Task: estimate the HSE06 hybrid DFT result for KBPO4F (Cc).
Answer: electronic permittivity 2.21, refractive index 1.49, birefringence 0.029, reflectance below the gap 0.038 and electronic polarisability 7.06 Å³ per formula unit

Q: What does HSE06 hybrid DFT give for CeHf3O8 (P1)?
A: The electronic permittivity is 4.77, the refractive index is 2.18, the birefringence is 0.046, the reflectance below the gap is 0.138 and the electronic polarisability is 18.8 Å³ per formula unit.

Q: What does r²SCAN+U and HSE06 give for MnAlF5 (C2/c)?
A: The electronic permittivity is 2.04, the ionic permittivity is 5.18, the refractive index is 1.43, the birefringence is 0.010, the reflectance below the gap is 0.031 and the electronic polarisability is 5.16 Å³ per formula unit.

Q: What does HSE06 hybrid DFT give for hauerite (MnS2) (Pa-3)?
A: The electronic permittivity is 6.67, the refractive index is 2.58, the birefringence is 0.000, the reflectance below the gap is 0.195 and the electronic polarisability is 8.67 Å³ per formula unit.
In the lab, it shows an electronic permittivity of 6.139 (hauerite, pyrite type, infrared spectrum) and a refractive index of 2.69 (hauerite, single crystal, at 671 nm, lithium light).